Calculated properties

Calculations on AlK$_{5}$O$_{4}$ (Pna2$_{1}$, orthorhombic) with a learned potential, on a structure that the potential relaxed and DFT didn't yield a volume by a learned potential, on a structure that it relaxed and DFT didn't of 18.96 Å³ per atom, a formation energy by a learned potential, on a structure that it relaxed and DFT didn't of -1.892 eV per atom and an energy above rivals by a learned potential, on a structure that it relaxed and DFT didn't of 65 meV per atom.
Calculations on TlI$_{3}$ (P-3c1, trigonal) with HSE06 yield a calculated least direct gap of 2.01 eV.
Calculations on Li2GeSe3 (Amm2) with r2SCAN+rVV10 yield a density of 4.14 g/cm³, an energy above competing phases of -7 meV/atom and a cohesive energy of 3.46 eV/atom.
With r2SCAN, we obtain for Ag$_{4}$Mn (I4/m, tetragonal) a calculated band gap of 0.00 eV.
With r2SCAN, we obtain for a (211)-oriented surface of TaIrO$_{4}$ (P-42$_{1}$m, tetragonal) (remark: may be polar) a surface energy of 1.70 J/m².
Calculations on CaIn4Se7 (C2) with r2SCAN yield a shear modulus of 9 GPa and a Young's modulus of 25 GPa.
With HSE06, we obtain for Sn17Te7S24Cl20 (P1) a calculated band gap of 0.33 eV.
Calculations on tetragonal rutile SnO$_{2}$ with r2SCAN yield a lattice thermal conductivity along a at 300 K by the Boltzmann equation in r2SCAN of 39.24 W/(m K), a lattice thermal conductivity along b at 300 K by the Boltzmann equation in r2SCAN of 39.24 W/(m K), a lattice thermal conductivity along c at 300 K by the Boltzmann equation in r2SCAN of 59.90 W/(m K), a free path beyond which half of the heat is carried at 300 K by the Boltzmann equation in r2SCAN of 80.2 nm, a mean lattice thermal conductivity with one isotope of each element at 300 K by the Boltzmann equation in r2SCAN of 48.75 W/(m K) and a share of the heat-carrying phonons' scattering that is by four-phonon collisions at 300 K by the Boltzmann equation in r2SCAN of 3.8 %. Measurements on SnO2 (P42/mnm) find a thermal conductivity of 55 W/(m K) (rutile, in the basal plane) and a thermal conductivity of 51.4 W/(m K) (tetragonal, single crystal, along c, 298 K, laser flash).
With r2SCAN, we obtain for Au$_{2}$LiGe (Fm-3m, cubic) an energy of formation of -0.26 eV per atom.
With r2SCAN+rVV10, we obtain for Bi$_{4}$Y$_{5}$Te$_{5}$ (I4/mmm, tetragonal) a volume of 30.3 Å³ per atom.
With r2SCAN, for the best-conducting or the mean polarisation, we obtain for CuZnSe2 (R3m) an energy of the lowest plasmon for the best-conducting or the mean polarisation of 1.87 eV.
With r2SCAN, we obtain for HfAl$_{2}$O$_{5}$ (Cmcm, orthorhombic) (temperature: 300, carriers: holes, doping: 19) a longitudinal modulus, as AMSET was given it of 291 GPa.
With DD-RSH-CAM with spin-orbit coupling, we obtain for CdPbCs$_{2}$Br$_{3}$Cl$_{3}$ (R3, rhombohedral) a calculated band gap of 4.20 eV.
With HSE06, we obtain for BeB$_{23}$As$_{23}$Te (P3m1, trigonal) a calculated band gap of 1.47 eV.
Calculations on Sc6VB8N3 (P-3m1) with r2SCAN yield an energy of formation of -1.30 eV per atom.
With vdW-DF-cx, we obtain for PaPo2Te3 (Cmcm) a volume of 31.9 Å³ per atom.
With r2SCAN, we obtain for Pd8SiS (P-4) a volume of 14.9 Å³ per atom.
With rev-vdW-DF2, we obtain for W$_{2}$Sr$_{3}$O$_{3}$N$_{4}$ (Fmm2, orthorhombic) a volume of 13.9 Å³ per atom.
With r2SCAN, we obtain for OF$_{2}$ (Aea2, orthorhombic) a density of 1.90 g/cm³, an energy above competing phases of 86 meV/atom and a cohesive energy of 1.47 eV/atom.
Calculations on NiGeO$_{3}$ (R-3, rhombohedral) (temperature: 300) with Boltzmann equation in r2SCAN+U+rVV10 yield a mean width of the phonons, as a share of their frequency, at 300 K by the Boltzmann equation in r2SCAN+U of 1.18 % and a share of the lattice thermal conductivity that is tunnelling between modes at 300 K by the Boltzmann equation in r2SCAN+U of 1.53 %.
Calculations on Bi$_{2}$Li (I4/mmm, tetragonal) with optB86b-vdW yield a volume of 25.7 Å³ per atom.
With HSE06+D3, we obtain for CdAgCsTe$_{2}$ (Pnma, orthorhombic) a volume of 31.4 Å³ per atom.
With HSE06, we obtain for BiLiSe$_{2}$ (P3m1, trigonal) a calculated band gap of 1.86 eV.
With r2SCAN, we obtain for a (101)-oriented surface of Zr$_{2}$O (Pnnm, orthorhombic) a work function of 3.28 eV.
Calculations on SrBa$_{2}$C$_{4}$N$_{2}$ (P2$_{1}$/c, monoclinic) (temperature: 300) with r2SCAN yield a lattice thermal conductivity in its best direction at 300 K by the Boltzmann equation in r2SCAN of 1.38 W/(m K), a mean lattice thermal conductivity with one isotope of each element at 300 K by the Boltzmann equation in r2SCAN of 1.29 W/(m K), a share of the heat-carrying phonons' scattering that is by four-phonon collisions at 300 K by the Boltzmann equation in r2SCAN of 23.0 %, a free path beyond which half of the heat is carried at 300 K by the Boltzmann equation in r2SCAN of 12.3 nm, a lattice thermal conductivity along a at 300 K by the Boltzmann equation in r2SCAN of 1.22 W/(m K) and a lattice thermal conductivity along b at 300 K by the Boltzmann equation in r2SCAN of 1.26 W/(m K).
Calculations on Tm$_{3}$As$_{2}$S$_{3}$ (I4/mmm, tetragonal) (wavelength: 1064, thickness: 10) with r2SCAN yield a least plasma energy over polarisations of 0.53 eV, a ratio of the second-greatest to the greatest of the three principal plasma energies of 1, a reflectance at 1064 nm of 72 %, a plasmonic quality −ε1/ε2 at 1064 nm of 3.38, a lightness L* of 62 and a redness a* of 11.
Calculations on Ga$_{2}$SrN$_{2}$ (R-3m, rhombohedral) with HSE06 with spin-orbit coupling where it matters, averaged at 300 K, over all directions yield a mean hole mass in HSE06 of 0.34 mₑ.
Calculations on CdBaSiS$_{4}$ (Ama2, orthorhombic) with PBEsol, for one domain at 0 K yield a size of the longitudinal piezoelectric coefficient d along c of 1.4 pC/N.
Calculations on SnMg$_{2}$Sb$_{2}$ (P-3m1, trigonal) with r2SCAN+rVV10 yield a net moment of 0.00 μB per atom.
With HSE06, we obtain for ZnCdK$_{2}$P$_{2}$ (Pmm2, orthorhombic) a calculated least direct gap of 1.28 eV.
With PBEsol, we obtain for Pd$_{3}$Ti (P6$_{3}$/mmc, hexagonal) a shear modulus of 74 GPa and a Young's modulus of 198 GPa.
With r2SCAN, we obtain for a (100)-oriented surface of Sn$_{8}$Si$_{4}$TeSe$_{5}$S$_{10}$ (P1, triclinic) a surface energy of 0.19 J/m².